Experiment gives GaN (P63mc) a hole mass of 0.6 m_e (density-of-states). With PW91, we obtain for α-GaN a direction-averaged hole mass mh (harmonic mean) of 0.382 mₑ. With PW91, we obtain for Hg1 S2 Sn1 [P4/mmm] a ΔHf of -0.51 eV/atom. With MACE-MPA-0 (machine-learned potential), we obtain for Cu1 Ga1 La2 Ni8 [P-6m2] a VRH shear modulus G of 54.10 GPa, a Young's modulus (Voigt–Reuss–Hill average) of 141.9 GPa, a single-crystal elastic constant C11 of 188.2 GPa, a single-crystal elastic constant C12 of 95.59 GPa, a single-crystal elastic constant C13 of 83.03 GPa and a single-crystal elastic constant C33 of 232.9 GPa. Calculations on Mg1 O6 Zn5 [Cm] with rigid-ion Morse (force field) yield a bulk modulus B0 of 145 GPa.